Computed values

The (110) face of Al2 Ba1 Pd1 Pt1 in Cmme (slab thickness = 4.5 Å) was studied in DFT (r2SCAN) (remark: doubtful), where its electronic density of states near the Fermi level (within about 0.2 eV) equals 0.490 states/eV per atom.